{"formula": "4H-CSi", "case": "Irᵢ defect, energetically preferred configuration in each charge state", "xc": "HSE06", "remark": "not checked against measurements", "ε(+1/0) − E_VBM at ΔV/V = -1.5% (hydrostatic) [eV]": 1.820, "ε(+1/0) − E_VBM at ΔV/V = +1.5% (hydrostatic) [eV]": 1.809, "(+1/0) charge transition level above the VBM at +2% biaxial strain in the (001) plane [eV]": 1.567, "CTL (+1/0) from the valence band edge at -1% strain, [100] uniaxial loading, most favourable orientation [eV]": 1.734, "CTL (+1/0) from the valence band edge at +1% strain, [100] uniaxial loading, most favourable orientation [eV]": 1.720}
{"formula": "beta-Ga2O3", "sg": "C2/m", "case": "N on O's site next to interstitial H, in its lowest form at each charge", "xc": "HSE06", "remark": "the pair may not be bound; not checked against measurements", "ε(+2/0) − E_VBM at ΔV/V = -1.5% (hydrostatic) [eV]": 1.159, "ε(+2/0) − E_VBM at ΔV/V = +1.5% (hydrostatic) [eV]": 1.205, "(+2/0) charge transition level above the VBM at +2% biaxial strain in the (001) plane [eV]": 1.284, "ε(+2/0) − E_VBM under [100] uniaxial stress at -1% strain [eV]": 1.122, "ε(+2/0) − E_VBM under [100] uniaxial stress at +1% strain [eV]": 1.239}
{"formula": "wurtzite AlN", "sg": "P6₃mc", "case": "Oᵢ defect, energetically preferred configuration in each charge state", "xc": "HSE06", "remark": "not checked against measurements", "ε(0/-2) − E_VBM at ΔV/V = -1.5% (hydrostatic) [eV]": 3.336, "ε(0/-2) − E_VBM at ΔV/V = +1.5% (hydrostatic) [eV]": 3.311, "(0/-2) charge transition level above the VBM at -2% biaxial strain in the (001) plane [eV]": 3.609, "(0/-2) charge transition level above the VBM at +2% biaxial strain in the (001) plane [eV]": 3.074, "CTL (0/-2) from the valence band edge at -1% strain, [100] uniaxial loading, most favourable orientation [eV]": 3.394, "CTL (0/-2) from the valence band edge at +1% strain, [100] uniaxial loading, most favourable orientation [eV]": 3.280}
{"formula": "HfO₄Si", "sg": "I4₁/amd", "case": "Bi_Hf defect, energetically preferred configuration in each charge state", "xc": "HSE06", "remark": "the supercell may bias an open shell's anisotropy; not checked against measurements", "ε(0/-1) − E_VBM at ΔV/V = -1.5% (hydrostatic) [eV]": 2.192, "ε(0/-1) − E_VBM at ΔV/V = +1.5% (hydrostatic) [eV]": 1.903, "(0/-1) charge transition level above the VBM at -2% biaxial strain in the (001) plane [eV]": 2.348, "(0/-1) charge transition level above the VBM at +2% biaxial strain in the (001) plane [eV]": 1.784, "ε(0/-1) − E_VBM under [100] uniaxial stress at -1% strain [eV]": 2.114, "ε(0/-1) − E_VBM under [100] uniaxial stress at +1% strain [eV]": 1.981}